First-principles data

KNiCl3 (space group P6_3cm) / r²SCAN+U / bulk over shear modulus 2.31 / longitudinal sound speed 3.44 km/s / transverse sound speed 1.80 km/s / mean sound speed 2.02 km/s / Debye temperature 208 K / minimum lattice thermal conductivity 0.47 W/(m K)